{"formula": "CrAgAl2", "sg": "P4/mmm", "xc": "r2SCAN", "density [g/cc]": 5.13, "ΔE vs. competing phases [meV per atom]": 288, "cohesive energy Ec [eV per atom]": 3.26, "electronic DOS g(EF) [per eV per atom]": 0.44}
{"formula": "KTaO3", "sg": "Pm-3m", "case": "(100) surface", "xc": "PBEsol", "ionization potential [eV]": 4.55}
{"formula": "Mn₂CuGa", "sg": "Fm3̄m", "xc": "r2SCAN", "density [g/cc]": 7.37, "ΔE vs. competing phases [meV per atom]": 46, "cohesive energy Ec [eV per atom]": 3.44, "electronic DOS g(EF) [per eV per atom]": 0.43}
{"formula": "SrLa₂MnAl₂O₉", "sg": "P4/nmm", "xc": "HSE06", "computed band gap [eV]": 3.64}